First-principles data

- trigonal HfZrTiS₆ (hafnium zirconium titanium sulfide) (space group P312, #149), on the lattice of HfZrTiSe6: OFR2 calculated direct band gap 1.211 eV
- zinc-blende CdSe: DFT-PBEsol calculated direct band gap 0.481 eV [measured: band gap 1.7 eV (sphalerite, 300 K, direct)]
- InAl$_{2}$GaP$_{2}$Sb$_{2}$ (space group Pm), lattice fixed to that of InAl$_{2}$GaAs$_{2}$Sb$_{2}$: DFT-r2SCAN calculated direct band gap 0.392 eV
- ordered Ge$_{0.25}$Si$_{0.75}$ (space group P-4m2): DFT (LDA) calculated direct band gap 0.539 eV